## intermetallic K₄CdBi₂ (R3̄m)
r²SCAN+rVV10 results
net spin moment: 0.00 μ_B/atom

## LiYCu₂Sb₂ (lithium yttrium copper antimonide) (P3̄m1)
r2SCAN results
net spin moment: 0.00 μ_B/atom

## Li₂InGaO₄ (lithium indium gallium oxide) (I4̄)
HSE06 results
net spin moment: 0.00 μ_B/atom

## InTeI (P21/c)
HSE06+D3 results
net spin moment: 0.00 μ_B/atom

## Ge₃Ir₂Te₃ (R3̄)
r²SCAN+D4 results
net spin moment: 0.00 μ_B/atom

## BeICl (C2/m)
r²SCAN+rVV10 results
net spin moment: 0.00 μ_B/atom

## LiFe₂O₃ (lithium iron oxide) (Immm)
r2SCAN results
net spin moment: 0.00 μ_B/atom

## VGeSb (P4/nmm)
r2SCAN results
net spin moment: 0.00 μ_B/atom

## CuHgSI (Pna2₁)
r²SCAN+rVV10 results
net spin moment: 0.00 μ_B/atom

## beryllium imide (P4/nmm)
optB86b-vdW results
net spin moment: 0.00 μ_B/atom

## CuAl2-type AgIn₂
r2SCAN results
net spin moment: 0.00 μ_B/atom

## K3PdH3 (P4/mbm)
r²SCAN+rVV10 results
net spin moment: 0.00 μ_B/atom

## YPtBi (F-43m)
r²SCAN+rVV10 results
net spin moment: 0.00 μ_B/atom

## intermetallic SrPtCd (Pnma)
r2SCAN results
net spin moment: 0.00 μ_B/atom

## intermetallic CaAuBi (P6̄2m)
r2SCAN results
net spin moment: 0.00 μ_B/atom

## rock-salt CsH (Fm-3m)
r²SCAN+rVV10 results
net spin moment: 0.00 μ_B/atom

## Cd₃CrSe₄ (cadmium chromium selenide) (P4̄2m)
r2SCAN results
remark: the magnetic order is undecided
net spin moment: 0.00 μ_B/atom

## intermetallic Ti₂Ag (I4/mmm)
r2SCAN results
net spin moment: 0.00 μ_B/atom

## Pd2Cd2In (P4/mbm)
r2SCAN results
net spin moment: 0.00 μ_B/atom

## LuBiO₃ (lutetium bismuth oxide) (R3c)
r²SCAN+D4 results
net spin moment: 0.00 μ_B/atom

## Rb₂HfI₆ (rubidium hafnium iodide) (P3̄m1)
r²SCAN+rVV10 results
net spin moment: 0.00 μ_B/atom

## LiGe₂As₃ (Cc)
HSE06 results
net spin moment: 0.00 μ_B/atom

## Ce4MgCo6Ge6 (Im-3m)
r2SCAN results
remark: the magnetic order is undecided
net spin moment: 0.12 μ_B/atom

## Tl₂Sn₂Po₃ (R3̄m)
vdW-DF-cx results
net spin moment: 0.00 μ_B/atom

## BeW₂O₇ (beryllium tungsten oxide) (Pnn2)
PBE results
net spin moment: 0.00 μ_B/atom

## Pd₃Cd₂Se₂ (palladium cadmium selenide) (R3̄m)
r²SCAN+rVV10 results
net spin moment: 0.00 μ_B/atom

## BaBiCuS₃ (barium bismuth copper sulfide) (P2₁/m)
r2SCAN results
net spin moment: 0.00 μ_B/atom

## Li₂RuSi₃ (lithium ruthenium silicide) (R3m)
r2SCAN results
net spin moment: 0.00 μ_B/atom

## Hf₂Ni₂AlSb (hafnium nickel aluminum antimonide) (R3m)
r2SCAN results
net spin moment: 0.00 μ_B/atom

## SI2 (P42nm)
r2SCAN results
net spin moment: 0.00 μ_B/atom

## LaCuTeS (P2₁/c)
r²SCAN+rVV10 results
net spin moment: 0.00 μ_B/atom

## hematite (ferric oxide)
r2SCAN results
net spin moment: 0.00 μ_B/atom
experimental value: saturation moment per atom 0.002 μB (α (hematite), in a saturating field, along perpendicular to [111], weak ferromagnetic moment of canted antiferromagnet)